DFT results

When Ga-site Re ($\mathrm{Re_{Ga}}$) in GaP (gallium(III) phosphide) (lowest-energy structure taken separately for each charge) is calculated with HSE06 (remark: not checked against measurements), the principal value of the isotropic elastic dipole tensor, P, for q = +1 and E$_{F}$ = E$_{VBM}$ (positive = expansive) is 0.3 eV.

We ran r2SCAN+rVV10 on the reaction La-O + CH3OH → La-OCH3 + H-O of one molecule with one La-O bond in amorphous-phase La$_{2}$Si$_{2}$O$_{7}$ (one representative site: d(La–O) = 2.64 Å, attacked La neighbors 8 O, leaving O neighbors 1 Si + 3 La, ∠La–O–X = 94°, 98°, 113° from this bond) (remark: a learned potential made the glass; other bonds change too) and found that its zero-point contribution to the precursor-state energy (referenced to the gas-phase molecule and pristine glass) is 0.12 eV, its ZPE correction to the barrier measured from the separated reactants (free gas and empty glass) is 0.08 eV and its ZPE correction to ΔE$_{rxn}$ (relative to the separated gas molecule and glass) is 0.12 eV.

We ran HSE06 on r2SCAN geometries on an O atom (bonded to 1 In, 1 Ga and 2 Zn; 2.78 Å from the defect) at an O vacancy with one H 2.4 Å away (charge -1; as H on metal; the missing O was bonded to 3 Ga; the metals nearest to the vacant site are Ga at 1.4 Å, Zn at 2.0 Å, Ga at 2.3 Å, Zn at 3.0 Å and Ga at 3.2 Å) in amorphous In-Ga-Zn oxide (In:Ga:Zn = 1:2:1) (remark: such values missed their lab check; a learned potential made the glass; metals trap two of the electrons, and in HSE06 such forms are almost never as stable as charge +1) and found that its NQCC C_Q for ¹⁷O is -3.29 MHz.

We ran DD-r2SCAN on the La–La complex ($\mathrm{La_{Hf}}$–$\mathrm{La_{Hf}}$) in HfO$_{2}$ (hafnia) (space group Pca2$_{1}$, #29) (lowest-energy structure taken separately for each charge) (remark: the pair may not be bound; its two charges lie on unlike sites or axes; not checked against measurements) and found that its transition level (0/2-) above E$_{v}$ is 1.36 eV, its dε(0/-2)/dP, referenced to the VBM is 10 meV/GPa and its pressure coefficient of the depth of the (0/-2) charge transition level below the conduction band edge is 1 meV/GPa.

When the vacancy–H complex ($\mathrm{Vac_{O}}$–$\mathrm{H_{i}}$) in cuprite copper(I) oxide (charge state +1) is calculated with r2SCAN (remark: such values missed their lab check; the H fills the vacancy), the initial-state O 1s core-level binding energy shift relative to the pristine crystal for an atom 3.6 Å from the defect center is 0.54 eV.

We ran r2SCAN+rVV10 on the band of the bend of CH bonded to two C and Hf (mixed with the C-C stretch of CH bonded to two C and Hf; the 2nd highest in wavenumber of 7 such; 2 modes per cell) at the reacting site after the step O-H* + Hf(MeCp)2Me(OMe) → O-Hf(MeCp)Me(OMe)* + MeCpH on α-cristobalite SiO$_{2}$(101) slab bearing 4.9 single silanols (≡Si-OH) per square nanometer of surface (cell area 1.6 nm²) (remark: such values missed their lab check in r2SCAN+rVV10; the product may have lower forms) and found that its intensity-weighted centroid of the harmonic frequencies is 1262 cm^-1 and its ν̃_harm with H replaced by ²H is 1086 cm^-1.

When monolayer NbOBr$_{2}$ in the NbOI$_{2}$ structure (at +2% strain along the metal-oxygen chain axis with the other axis held, in a form with no polar shift, on the polar form's lattice) is calculated with HSE06 on r2SCAN+rVV10 geometries (remark: not checked against measurements), the E$_{tot}$ − E$_{tot}$(polar) is 230.76 meV per 8-atom cell.

When atomic O on the (111) facet of Ir precovered with 2.5 N,N′-dimethylacetamidinate ligands per square nanometre (1.61 nm² cell, Me-amd: N,N'-dimethylacetamidinate) is calculated with rev-vdW-DF2, the net QTAIM charge on the adsorbate is -0.81 e, the adsorption-induced work function change is 0.03 eV and the largest harmonic frequency of the adsorbed species is 484 cm^-1.

We ran r2SCAN on Al on Ga's site next to interstitial N in wurtzite GaN (space group P63mc) (charge +3, C3v symmetry, local vibrational mode: the 3rd highest of 6, mostly of atoms other than the defect's N and Al) (remark: less sure, as it changed much in a smaller cell; may lie within the host's longitudinal optical band) and found that its proportion of the vibrational mode's kinetic energy carried by an N neighbour 1.86 Å away from the Al of the defect (greatest share of 3 such neighbours) is 0.23, its kinetic energy distribution (KED) fraction for the 2nd most contributing of 3 N atoms located 1.86 Å from the defect Al is 0.22 and its mode kinetic energy fraction on N at 1.86 Å from the defect Al atom (3rd highest value among 3 such neighbors) is 0.22.

When the Ga–vacancy complex ($\mathrm{Ga_{Al}}$–$\mathrm{Vac_{O}}$) in theta-aluminum oxide (-1 charge state, total spin 1/2, 4-coordinate Al site (average Al–O distance 1.77 Å) and 3-coordinate O site (average O–Al distance 1.79 Å), approximate point group C1) is calculated with PBEsol on HSE06 geometries, the net spin magnetization summed over all Al sites is 0.48 electrons, the net spin magnetization summed over all Ga sites is 0.16 electrons and the net spin magnetization summed over all O sites is 0.36 electrons.

We ran RPBE-D3(0) on r2SCAN+rVV10 geometries on Si (one atom) on suspended graphene with a 21.8° tilt boundary of pentagons and heptagons (remark: r2SCAN+rVV10 missed the one such barrier measured; bonds of the sheet break open; a lower site may be missing; the atom probably desorbs more easily than it passes; partly strain, at r2SCAN+rVV10's lattice constant) and found that its through-sheet diffusion barrier measured from the landing position is 3.36 eV.

When Ir migration by the vacancy mechanism in OsAl (space group Pm-3m) (on Al's site, paired with a vacancy of Al) is calculated with r2SCAN (remark: this method missed its lab check; an upper bound), the E$_{a}$ for diffusion at constant c$_{v}$ is 3.74 eV.

We ran r2SCAN on Zr segregant at the coincidence interface between Rh(111) and β-Si$_{3}$N$_{4}$(0001) (1 solute per 1.56 nm², 25:3 surface unit cell match, twist angle 30°, Si$_{3}$N$_{4}$ strain 2% and 2%) (remark: not checked against measurements; an idealized interface, with no sites tried inside the Si3N4; the host has moments that may be an artifact; the fracture surfaces are metastable; includes a transfer of charge that parted faces wouldn't have) and found that its surface segregation energy E$_{seg}$^surf relative to substitution in bulk Rh, solute on the Si$_{3}$N$_{4}$ fracture surface (negative if bound) is 0.02 eV.

When gas-phase ligand exchange between MoI$_{4}$ and SiH(CH$_{3}$)$_{3}$ to form MoHI$_{3}$ and SiI(CH$_{3}$)$_{3}$ is calculated with transition-state theory with Eckart tunneling on PBE0-D3(BJ)//ωB97X-D3(BJ) (remark: not checked against measurements), the log10 of the bimolecular rate constant in cm³/(molecule·s) at 100 °C (high-pressure limit) is -23.5, the log10 of the bimolecular rate constant in cm³/(molecule·s) at 200 °C (high-pressure limit) is -21.6, the log10 of the bimolecular rate constant in cm³/(molecule·s) at 300 °C (high-pressure limit) is -20.4 and the log10 of the bimolecular rate constant in cm³/(molecule·s) at 400 °C (high-pressure limit) is -19.5.

When an O atom (bonded to 2 In and 1 Ga; 3.01 Å from the defect) at an O vacancy holding two H (charge 0; as two H on metals; the missing O was bonded to 1 In and 2 Zn; nearest metals Zn at 2.0 Å, In at 2.0 Å, Zn at 2.3 Å, In at 3.2 Å and Ga at 3.5 Å) in amorphous 3:1:2 indium-gallium-zinc oxide is calculated with r2SCAN (remark: such values missed their lab check; a learned potential made the glass), the NQCC C_Q for ¹⁷O is 4.69 MHz and the electric field gradient asymmetry parameter is 0.18.

We ran RPBE on a single Ag adatom on Al(111) under 3% of biaxial tension (remark: not checked against measurements) and found that its ΔE$_{hop}$, easy direction is 0.072 eV and its surface exchange barrier is 0.411 eV.